Simulation summary

[r2SCAN+rVV10] HfTiGe2Te8 (space group Cm) (remark: doubtful: it includes the strain energy of another functional's geometry): ΔEf = -0.47 eV/atom
[PET-OMAD-S+D3(BJ) (machine-learned potential)] Sn2PtS2Se4 (space group No. 8), two-dimensional structure, layer count 1: ΔEf = -0.29 eV/atom
[r²SCAN] Cd2HgS2Te (space group No. 156): ΔEf = -0.53 eV/atom
[PBE] PdNiGeSi (space group No. 31) (remark: doubtful: it includes the strain energy of another functional's geometry): ΔEf = -0.31 eV/atom
[RPBE] gallium aluminum oxide GaAlO3 (space group No. 161) (remark: doubtful: it includes the strain energy of another functional's geometry): ΔEf = -2.15 eV/atom
[PET-OMat-S (machine-learned potential)] Zn3Cd2HgS6 (space group P1): ΔEf = -0.64 eV/atom
[SevenNet-l3i5 (machine-learned potential)] GeBi2Te4 (space group No. 166), two-dimensional structure, layer count 1 (remark: doubtful: it includes the strain energy of another functional's geometry): ΔEf = -0.20 eV/atom
[r2SCAN+D3(BJ)-ATM] ordered W0.5Mo0.5Se2 (space group No. 59): ΔEf = -0.69 eV/atom
[PBEsol] ordered Sn0.25Si0.25Ge0.5 (space group No. 8): ΔEf = 0.05 eV/atom
[PBE] molybdenum tungsten chromium silicide MoWCr2Si8 (space group No. 2) (remark: doubtful: it includes the strain energy of another functional's geometry): ΔEf = -0.35 eV/atom
[MACE-MPA-0 (machine-learned potential)] In6C3TeS2 (space group Cm): ΔEf = 0.35 eV/atom
[SCAN] ordered Sn0.25Ge0.75C, two-dimensional structure (remark: doubtful: it includes the strain energy of another functional's geometry): ΔEf = 1.07 eV/atom
[SevenNet-0 (machine-learned potential)] ordered Hf0.25Ti0.75O2 (space group No. 6): ΔEf = -3.17 eV/atom
[AM05] cadmium mercury telluride Cd2Hg5Te7 (space group No. 160) (remark: doubtful: it includes the strain energy of another functional's geometry): ΔEf = -0.25 eV/atom
[MACE-MPA-0 (machine-learned potential)] K2BiAsSnS6 (space group P3): ΔEf = -0.62 eV/atom
[r²SCAN] CuNiZn2S8 (space group P-1): ΔEf = -0.38 eV/atom
[PET-OMat-S (machine-learned potential)] ZnSnSb2 (space group I-42d): ΔEf = -0.05 eV/atom
[PBE+D3(BJ)] ordered InSe0.5S0.5 (space group No. 160), two-dimensional structure, layer count 1: ΔEf = -0.48 eV/atom
[WC] Be3ZnS2Se2 (space group No. 160) (remark: doubtful: it includes the strain energy of another functional's geometry): ΔEf = -0.79 eV/atom
[LDA] ordered WSe1.5S0.5 (space group No. 8), two-dimensional structure, layer count 1 (remark: doubtful: it includes the strain energy of another functional's geometry): ΔEf = -0.66 eV/atom
[PBE+D3(BJ)] NbWS3Se (space group No. 8), two-dimensional structure, layer count 1: ΔEf = -0.86 eV/atom
[r²SCAN] Zr6FeTeS (space group No. 174): ΔEf = -0.65 eV/atom
[PBE] Ti2TaNbMo2Si12 (space group No. 5) (remark: doubtful: it includes the strain energy of another functional's geometry): ΔEf = -0.52 eV/atom
[r2SCAN+rVV10] RhCo (space group P-6m2) (remark: doubtful: it includes the strain energy of another functional's geometry): ΔEf = 0.02 eV/atom